Calculated properties

* near-interfacial V_O defect containing 2 added H atoms, a-HfO2 on a-SiO2, distance from interface 1 into the amorphous HfO2: 0.3 Å: hybrid DFT (HSE06) (remark: one site in one model; this method missed its lab check) (+2/0) charge transition level above the a-HfO2 VBM 2.88 eV, (0/-2) charge transition level above the a-HfO2 VBM 4.47 eV
* a-HfO2/a-Al2O3 interface with a nearby oxygen vacancy, z = 0.3 Å into a-Al2O3 (z = 0 at interface 2), bonding neighbors: 1 Al, 2 Hf: DFT (r2SCAN) (remark: one site in one model; one charge is only metastable; the glass itself may hold the carrier; the defect moves or rebonds away from this site; not converged with the cell's size; a lower structure may be missing; the same calculation in HSE06 missed its lab check) (+2/+1) charge transition level above the a-HfO2 VBM 5.33 eV